First-principles data

| Compound | Space group | System | Theory | Remark | Result |
|---|---|---|---|---|---|
| Sc₂Hf₃Ge₄ | No. 14 | - | r2SCAN+rVV10 | - | volume 19.0 Å³ per atom |
| Zr₂NbC₂ | No. 12 | - | r²SCAN | - | bulk modulus 183 GPa |
| NbNiGe | No. 62 | (210)-oriented surface, no spin | r²SCAN | - | work function 4.58 eV |
| FeSn₁₅Te₁₆ | No. 42 | - | r2SCAN+rVV10 | - | volume 31.2 Å³ per atom |
| Ag6Cd2Sn | P-1 | - | r2SCAN+rVV10 | - | energy of formation -0.03 eV per atom |
| HfTeO₅ | No. 9 | - | r2SCAN, without spin-orbit coupling, over all directions | - | mean electron mass 0.63 electron masses |
| Nb₃P | No. 82 | - | r²SCAN | - | bulk modulus 205 GPa |
| Sr3Y(BO3)3 | R-3 | - | r²SCAN | - | bulk modulus 60 GPa |
| Ca₃ScCrO₆ | No. 167 | - | r²SCAN | - | energy of formation -3.20 eV per atom |
| Ba₂(O₂)F₂ | No. 12 | - | HSE06 | - | calculated band gap 5.06 eV |
| Cs6Mn3Cl14 | P3 | - | r2SCANh | the magnetic order is undecided | largest atomic moment 4.31 μB; magnetisation 0.17 T; lead of parallel spins over the best other order 0.0 meV per magnetic atom |
| K2NiF4-type Sr₂ZrO₄ | - | - | r2SCAN+rVV10 | - | volume 15.3 Å³ per atom |